First-principles data

| Formula | Symmetry | System | Method | Result | expt. |
|---|---|---|---|---|---|
| 3C-AlN | - | biaxial ε_∥ = -0.8%, (001) plane | GW (G0W0@PBE) | theoretical band gap 4.60 eV | unstrained AlN (zincblende, F-43m): band gap = 5.4 eV (298 K) |
| Fe2CoPd | P4/mmm | - | EAM (force field) | elastic constant C44 98.70 GPa | - |